DFT results

Task: estimate the r2SCAN+rVV10 result for the hexagonal V2AlC(0001)/cubic GeTe(111) interface (remark: this method failed a lab check: work of separation).
Answer: work of separation 2.81 J m⁻²

Task: estimate the r2SCAN+rVV10 result for the tetragonal CdGeAs2(110)/cubic InP(110) interface.
Answer: work of separation 1.48 J m⁻², shortest cross-interface distance d_min 2.37 Å and interface dipole potential step -0.01 eV

Task: estimate the r2SCAN+rVV10 result for the cubic TaN(100)/tetragonal YSi2(001) interface.
Answer: work of separation 1.87 J m⁻², shortest film–substrate distance 2.23 Å and contact potential -1.43 eV

Task: estimate the r2SCAN+rVV10 result for the α-V3S(101)/orthorhombic W2C(010) interface.
Answer: work of separation 5.24 J m⁻², shortest film–substrate distance 1.96 Å and contact potential -0.80 eV

Q: What does r2SCAN+rVV10 give for the cubic LaH2(111)/MoSi2-type TaNi2(110) interface?
A: The work of separation is 2.36 J m⁻², the shortest film–substrate distance is 1.98 Å and the contact potential is -2.13 eV.

Task: estimate the r2SCAN+rVV10 result for the Pb(111)/Nb2O5(110) interface (remark: this method failed a lab check: a work of adhesion's change between two substrates).
Answer: work of separation 0.53 J m⁻², W_ad (capped at 2γ_metal) 0.53 J m⁻² and wetting angle θ 82 degrees

Q: What does r2SCAN+rVV10 give for R-3m YOF(0001) on Fm-3m BaS(100)?
A: The work of separation is 0.37 J m⁻², the shortest film–substrate distance is 2.77 Å and the interface dipole barrier is 0.30 eV.

Task: estimate the r2SCAN+rVV10 result for Ga(010) on SrO-ended SrTiO3(001) (cubic perovskite structure) (remark: this method failed a lab check: a work of adhesion's change between two substrates).
Answer: work of separation 0.82 J m⁻², W_ad (capped at 2γ_metal) 0.82 J m⁻² and wetting angle θ 112 degrees